Simulation summary

HSE06 gives an O vacancy near the interface of SiO2 on polar 4H-SiC surfaces (3.1 Å into the amorphous SiO2 from interface 1, the Si face, (0001), of 4H-SiC against SiO2, at a site bonded to 2 Si) (remark: one site in one model; this method missed its lab check) a defect level (+2/0) above EV of 4H-SiC of 0.63 eV, a +2/0 defect level measured down from the conduction-band bottom of 4H-SiC of 2.50 eV, a +2/0 CTL referenced to the VBM of amorphous SiO2 of 2.93 eV and a (+2/0) charge transition level below the CBM of amorphous SiO2 of 4.54 eV.